Simulation summary

Within vdW-DF2, RbKPdBr4 (space group #47) is found to have an average volume per atom of 37 Å3/atom.

Within HSE06, CdZn2Se3 (space group #156) is found to have a lowest zone-center optical phonon frequency (negative if imaginary) of 39.33 1/cm.

Within rVV10, Zn6Te5S (space group #8) (+2% (001) biaxial strain) is found to have a lowest zone-center optical phonon frequency (negative if imaginary) of 28.74 1/cm.

Within SevenNet-0 (machine-learned potential), Ta2WO8 (space group Cm) (remark: doubtful) is found to have an average volume per atom of 14 Å3/atom.

Within PET-OMAD-S (machine-learned potential), CaMg2S3 (space group #71) is found to have an average volume per atom of 19 Å3/atom.

Within MACE-MPA-0+D3(BJ) (machine-learned potential), ScZrTaO6 (space group #102) (+2.4% (001) biaxial strain, out-of-plane dimension fixed) is found to have a lowest zone-center optical phonon frequency (negative if imaginary) of 43.35 1/cm.

Within r2SCAN+SOC, TiZrW2Si2 (space group #107) is found to have an average volume per atom of 17 Å3/atom.

Within PET-OMat-S (machine-learned potential), stannite Cu2HgSiTe4 (space group #121) is found to have a formation energy of -0.1 eV/atom.

potassium fluoroselenite (space group #11) (+1.6% strain applied along the [100] axis) was studied in HSE06 (remark: without LO-TO splitting), where its highest optical phonon frequency at Γ equals 937 1/cm.

Sr2Al3 (space group Fdd2) was studied in PBEsol, where its ρ(300 K) equals 114 μΩ cm.

YAlWO6 (space group #149) was studied in Hartree-Fock, where its calculated bandgap equals 12.8 eV.

GaAlNAs (space group R3m) (on the lattice of GaAlNP) was studied in PBEsol, where its density of states N(E) averaged over approximately EF ± 0.2 eV equals 0.148 states/eV per atom.

Within PBEsol, Rb2AcBiS4 (space group #10) (at a pressure of 4 GPa) (remark: without LO-TO splitting) is found to have a highest optical phonon frequency at Γ of 271 1/cm.

Within HSE06, Ba4AuZn (space group #123) is found to have a compression modulus of 16 GPa.

In4Al2AsPSb4 (space group #5) was studied in SevenNet-l3i5 (machine-learned potential) (remark: without LO-TO splitting), where its highest optical phonon frequency at Γ equals 346 1/cm.

MgCdZn2Se4 (space group #38) was studied in PBEsol, where its lowest zone-center optical phonon frequency (negative if imaginary) equals 41.53 1/cm.